First-principles data

Crystal & Functional & Remark & Result \\
\hline
orthorhombic SrRuO$_3$(010) on top of cubic LaCd(100) & r2SCAN+rVV10 & - & separation work 5.67 J m-2; shortest interfacial contact distance 2.33 Å; contact potential difference 1.90 eV \\
vertical SrFI/arsenene heterostructure of monolayers & r2SCAN+rVV10 & - & binding energy between the layers 9.59 meV Å⁻²; interlayer distance 3.82 Å; interface dipole (ID) -0.105 eV \\
tetragonal Ta$_2$Se(001) on top of zinc-blende ZnTe(110) & r2SCAN+rVV10 & this method failed a lab check: work of separation & separation work 0.265 J m-2 \\
tetragonal AgLaOS(001) on top of tetragonal Cu$_2$S(101), fit 2 & r2SCAN+rVV10 & - & separation work 1.47 J m-2; shortest interfacial contact distance 2.25 Å; dipole-induced potential shift at the interface -1.19 eV \\